amorphous indium-zinc oxide (2:1 In:Zn), O atom (bonded to 4 In and 1 Zn; 2.33 Å from the defect) at an O vacancy holding one H (charge -1; as H on metal; the missing O was bonded to 3 In; nearest metals In at 1.7 Å, In at 2.3 Å, In at 2.5 Å, In at 3.0 Å and In at 3.0 Å) / LAK on r2SCAN geometries (remark: such values missed their lab check; a learned potential made the glass; the structure isn't a minimum in HSE06; it may ionize in a larger cell; metals trap two of the electrons, and in HSE06 such forms are almost never as stable as charge +1) / C_Q (e²qQ/h) of ¹⁷O: -1.91 MHz
amorphous In-Ga oxide (In:Ga = 1:2), O atom (bonded to 2 In and 1 Ga; 3.12 Å from the defect) at an O vacancy (charge +2; the missing O was bonded to 2 In and 1 Ga; nearest metals Ga at 2.1 Å, In at 2.2 Å, In at 2.4 Å, Ga at 2.9 Å and Ga at 3.4 Å) / HSE06 on r2SCAN geometries (remark: such values missed their lab check; a learned potential made the glass) / C_Q (e²qQ/h) of ¹⁷O: 4.22 MHz
amorphous In-Ga-Zn oxide (In:Ga:Zn = 1:4:1), O atom (bonded to 1 In and 2 Ga; 3.31 Å from the defect) at an O vacancy (charge +2; the missing O was bonded to 1 Ga and 2 Zn; nearest metals Ga at 2.2 Å, Zn at 2.4 Å, Zn at 2.6 Å, Ga at 3.2 Å and Ga at 3.5 Å) / LAK on r2SCAN geometries (remark: such values missed their lab check; a learned potential made the glass; includes a lasting rearrangement of the glass) / C_Q (e²qQ/h) of ¹⁷O: 5.68 MHz
amorphous gallium-zinc oxide (2:1 Ga:Zn), O atom (bonded to 2 Ga and 1 Zn; 3.18 Å from the defect) at an O vacancy (charge 0; the missing O was bonded to 2 Ga and 1 Zn; nearest metals Ga at 1.5 Å, Ga at 1.7 Å, Zn at 2.6 Å, Zn at 3.2 Å and Ga at 3.6 Å) / r2SCAN (remark: such values missed their lab check; a learned potential made the glass; the sign means little, as η is near 1) / C_Q (e²qQ/h) of ¹⁷O: 4.84 MHz / η (EFG): 0.97
amorphous indium-gallium oxide (1:5 In:Ga), O atom (bonded to 3 Ga at 1.87 to 2.02 Å), pristine, quenched model 7 / r2SCAN with semicore states (remark: such values missed their lab check; a learned potential made the glass) / C_Q (e²qQ/h) of ¹⁷O: 6.73 MHz
amorphous gallium-zinc oxide (1:5 Ga:Zn), O atom (bonded to 5 Zn; 2.00 Å from the defect) at an O vacancy (charge +2; the missing O was bonded to 4 Zn; nearest metals Zn at 1.9 Å, Zn at 2.0 Å, Zn at 2.3 Å, Zn at 2.4 Å and Ga at 2.9 Å) / LAK on r2SCAN geometries (remark: such values missed their lab check; a learned potential made the glass; the sign means little, as η is near 1) / C_Q (e²qQ/h) of ¹⁷O: -1.63 MHz
Ga2O3 (amorphous), O atom (bonded to 4 Ga; 3.46 Å from the defect) at interstitial H (charge -1; as H on metal; nearest metals Ga at 1.6 Å, Ga at 1.8 Å, Ga at 2.8 Å, Ga at 2.9 Å and Ga at 3.0 Å) / r2SCAN (remark: such values missed their lab check; a learned potential made the glass; usually not the lowest form at this charge) / C_Q (e²qQ/h) of ¹⁷O: 3.29 MHz / η (EFG): 0.74
amorphous oxide with a metal composition of In:Ga:Zn = 3:2:1, O atom (bonded to 2 In and 1 Ga; 2.65 Å from the defect) at an O vacancy holding two H (charge 0; as two H on metals; the missing O was bonded to 1 In and 2 Ga; nearest metals Ga at 2.1 Å, In at 2.1 Å, Ga at 2.4 Å, Ga at 3.2 Å and In at 3.7 Å) / HSE06 on r2SCAN geometries (remark: such values missed their lab check; a learned potential made the glass) / C_Q (e²qQ/h) of ¹⁷O: 5.84 MHz
amorphous oxide with a metal composition of In:Ga:Zn = 4:1:1, O atom (bonded to 2 In, 1 Ga and 1 Zn; 3.46 Å from the defect) at an O vacancy (charge +2; the missing O was bonded to 2 In and 1 Ga; nearest metals In at 2.3 Å, Ga at 2.6 Å, In at 2.8 Å, Zn at 3.0 Å and In at 3.8 Å) / r2SCAN (remark: such values missed their lab check; a learned potential made the glass) / C_Q (e²qQ/h) of ¹⁷O: 2.03 MHz / η (EFG): 0.60
amorphous Ga-Zn oxide (Ga:Zn = 5:1), O atom (bonded to 2 Ga and 1 Zn; 2.84 Å from the defect) at an O vacancy holding two H (charge 0; as two H on metals; the missing O was bonded to 3 Ga; nearest metals Ga at 1.8 Å, Ga at 2.1 Å, Ga at 2.2 Å, Ga at 3.1 Å and Zn at 3.4 Å) / r2SCAN (remark: such values missed their lab check; a learned potential made the glass) / C_Q (e²qQ/h) of ¹⁷O: 4.56 MHz / η (EFG): 0.79
amorphous oxide with a metal composition of In:Ga:Zn = 2:3:1, O atom (bonded to 1 In and 2 Ga; 3.30 Å from the defect) at interstitial H (charge -1; as H on metal; nearest metals Ga at 1.5 Å, Ga at 2.4 Å, Ga at 2.8 Å, Ga at 3.1 Å and Ga at 3.3 Å) / HSE06 on r2SCAN geometries (remark: such values missed their lab check; a learned potential made the glass; usually not the lowest form at this charge; includes a lasting rearrangement of the glass) / C_Q (e²qQ/h) of ¹⁷O: -5.31 MHz
amorphous indium-gallium oxide (3:1 In:Ga), O atom (bonded to 3 In and 1 Ga; 3.28 Å from the defect) at an O vacancy (charge 0; the missing O was bonded to 2 In and 1 Ga; nearest metals In at 1.9 Å, In at 2.1 Å, Ga at 2.1 Å, In at 3.4 Å and In at 3.5 Å) / r2SCAN (remark: such values missed their lab check; a learned potential made the glass; it may ionize in a larger cell) / C_Q (e²qQ/h) of ¹⁷O: -2.95 MHz / η (EFG): 0.60
amorphous indium-zinc oxide (5:1 In:Zn), O atom (bonded to 4 In; 3.57 Å from the defect) at an O vacancy (charge +2; the missing O was bonded to 4 In; nearest metals In at 2.0 Å, In at 2.5 Å, In at 2.9 Å, In at 3.0 Å and Zn at 3.2 Å) / r2SCAN (remark: such values missed their lab check; a learned potential made the glass; includes a lasting rearrangement of the glass) / C_Q (e²qQ/h) of ¹⁷O: 1.04 MHz / η (EFG): 0.88
amorphous oxide with a metal composition of In:Ga:Zn = 2:1:3, O atom (neighbours Zn at 1.91 Å (which has 4 O), Ga at 1.91 Å (4 O), Zn at 1.96 Å (4 O), In at 2.26 Å (6 O); 2.78 Å from the defect) at an O vacancy (charge 0; the missing O was bonded to 2 In and 1 Zn; nearest metals In at 2.0 Å, Zn at 2.3 Å, In at 2.6 Å, Zn at 2.6 Å and In at 3.0 Å) / LAK on r2SCAN geometries (remark: such values missed their lab check; a learned potential made the glass; it may ionize in a larger cell) / C_Q (e²qQ/h) of ¹⁷O: -2.17 MHz / η (EFG): 0.61
amorphous indium-gallium oxide (2:1 In:Ga), O atom (bonded to 2 In and 2 Ga; 2.90 Å from the defect) at an O vacancy holding one H (charge -1; as H on metal; the missing O was bonded to 1 In and 2 Ga; nearest metals Ga at 1.7 Å, Ga at 1.9 Å, In at 1.9 Å, In at 3.2 Å and In at 3.3 Å) / r2SCAN (remark: such values missed their lab check; a learned potential made the glass; it may ionize in a larger cell; metals trap two of the electrons, and in HSE06 such forms are almost never as stable as charge +1) / C_Q (e²qQ/h) of ¹⁷O: -2.51 MHz / η (EFG): 0.67
amorphous indium-zinc oxide (1:3 In:Zn), O atom (bonded to 1 In and 3 Zn; 3.05 Å from the defect) at an O vacancy (charge +2; the missing O was bonded to 1 In and 3 Zn; nearest metals Zn at 2.4 Å, In at 2.4 Å, Zn at 2.5 Å, Zn at 2.7 Å and Zn at 2.9 Å) / HSE06 on r2SCAN geometries (remark: such values missed their lab check; a learned potential made the glass) / C_Q (e²qQ/h) of ¹⁷O: 3.25 MHz
amorphous Ga-Zn oxide (Ga:Zn = 1:2), O atom (neighbours Ga at 1.81 Å (which has 4 O), Ga at 1.82 Å (4 O), Zn at 2.01 Å (4 O); 3.4 Å from the defect) at an O vacancy holding one H (charge +1; as H on metal; the missing O was bonded to 1 Ga and 3 Zn; nearest metals Zn at 1.8 Å, Zn at 1.9 Å, Zn at 2.8 Å, Ga at 3.0 Å and Zn at 3.2 Å) / r2SCAN (remark: such values missed their lab check; a learned potential made the glass; includes a lasting rearrangement of the glass) / C_Q (e²qQ/h) of ¹⁷O: 4.65 MHz / η (EFG): 0.78
a-InGaZnO4 cooled at a rate of 270 × 10¹² K/s, O atom (bonded to 1 In, 1 Ga and 2 Zn; 3.42 Å from the defect) at interstitial H (charge +1; as a hydroxyl; nearest metals Zn at 2.3 Å, Zn at 2.5 Å, Ga at 2.7 Å, Ga at 3.0 Å and In at 3.0 Å) / r2SCAN (remark: such values missed their lab check; a learned potential made the glass) / C_Q (e²qQ/h) of ¹⁷O: 3.63 MHz / η (EFG): 0.58
amorphous indium-gallium oxide (1:1 In:Ga), O atom (bonded to 2 Ga; 2.94 Å from the defect) at interstitial H (charge +1; as a hydroxyl; nearest metals In at 2.5 Å, In at 2.6 Å, In at 2.7 Å, Ga at 2.8 Å and Ga at 2.8 Å) / LAK on r2SCAN geometries (remark: such values missed their lab check; a learned potential made the glass; includes a lasting rearrangement of the glass) / C_Q (e²qQ/h) of ¹⁷O: -5.23 MHz
amorphous gallium-zinc oxide (1:1 Ga:Zn), O atom (bonded to 2 Ga and 1 Zn; 2.92 Å from the defect) at an O vacancy holding one H (charge -1; as H on metal; the missing O was bonded to 2 Ga and 1 Zn; nearest metals Ga at 1.2 Å, Ga at 1.7 Å, Zn at 2.7 Å, Ga at 3.5 Å and Zn at 3.6 Å) / r2SCAN (remark: such values missed their lab check; a learned potential made the glass; metals trap two of the electrons) / C_Q (e²qQ/h) of ¹⁷O: 4.63 MHz / η (EFG): 0.29
amorphous In-Ga-Zn oxide (In:Ga:Zn = 2:1:2), O atom (bonded to 2 In and 1 Zn; 2.73 Å from the defect) at an O vacancy holding two H (charge 0; as two H on metals; the missing O was bonded to 3 In and 1 Zn; nearest metals In at 2.0 Å, Zn at 2.1 Å, In at 2.2 Å, In at 2.3 Å and Zn at 3.6 Å) / LAK on r2SCAN geometries (remark: such values missed their lab check; a learned potential made the glass) / C_Q (e²qQ/h) of ¹⁷O: 2.64 MHz
amorphous oxide with a metal composition of In:Ga:Zn = 1:1:2, O atom (bonded to 1 In and 2 Zn; 2.48 Å from the defect) at an O vacancy (charge +2; the missing O was bonded to 2 In and 2 Zn; nearest metals Zn at 2.3 Å, In at 2.3 Å, In at 2.4 Å, Zn at 2.9 Å and Zn at 3.2 Å) / LAK on r2SCAN geometries (remark: such values missed their lab check; a learned potential made the glass; includes a lasting rearrangement of the glass) / C_Q (e²qQ/h) of ¹⁷O: -4.06 MHz
amorphous oxide with a metal composition of In:Ga:Zn = 5:1:6, O atom (bonded to 1 In and 2 Zn; 2.44 Å from the defect) at interstitial H (charge +1; as a hydroxyl; nearest metals In at 2.6 Å, In at 2.6 Å, Zn at 2.7 Å, Zn at 2.7 Å and In at 3.0 Å) / LAK on r2SCAN geometries (remark: such values missed their lab check; a learned potential made the glass) / C_Q (e²qQ/h) of ¹⁷O: -2.29 MHz
amorphous oxide with a metal composition of In:Ga:Zn = 1:3:2, O atom (bonded to 1 In, 1 Ga and 2 Zn; 3.82 Å from the defect) at an O vacancy (charge 0; the missing O was bonded to 2 In, 1 Ga and 1 Zn; nearest metals In at 1.8 Å, Zn at 1.9 Å, In at 2.3 Å, Zn at 3.2 Å and Ga at 3.2 Å) / HSE06 on r2SCAN geometries (remark: such values missed their lab check; a learned potential made the glass; includes a lasting rearrangement of the glass) / C_Q (e²qQ/h) of ¹⁷O: -2.40 MHz
amorphous indium-zinc oxide (1:2 In:Zn), O atom (bonded to 2 In and 2 Zn; 2.84 Å from the defect) at an O vacancy with one H 2.4 Å away (charge -1; as H on metal; the missing O was bonded to 2 In and 2 Zn; the metals nearest to the vacant site are In at 1.8 Å, Zn at 2.2 Å, In at 2.4 Å, Zn at 2.4 Å and Zn at 3.5 Å) / HSE06 on r2SCAN geometries (remark: such values missed their lab check; a learned potential made the glass; it may ionize in a larger cell; metals trap two of the electrons, and in HSE06 such forms are almost never as stable as charge +1) / C_Q (e²qQ/h) of ¹⁷O: -2.13 MHz
amorphous In-Ga-Zn oxide (In:Ga:Zn = 3:1:1), O atom (bonded to 3 In and 1 Zn at 2.00 to 2.33 Å), defect-free, quenched sample 7 / r2SCAN with semicore states (remark: such values missed their lab check; a learned potential made the glass) / C_Q (e²qQ/h) of ¹⁷O: 1.14 MHz
amorphous In-Ga-Zn oxide (In:Ga:Zn = 1:3:6), O atom (bonded to 1 Ga and 3 Zn; 3.27 Å from the defect) at an O vacancy holding two H (charge +2; as one H on metal and a hydroxyl; the missing O was bonded to 4 Zn; nearest metals Zn at 1.8 Å, Zn at 2.1 Å, Zn at 2.7 Å, Zn at 2.9 Å and Ga at 3.5 Å) / HSE06 on r2SCAN geometries (remark: such values missed their lab check; a learned potential made the glass) / C_Q (e²qQ/h) of ¹⁷O: 1.67 MHz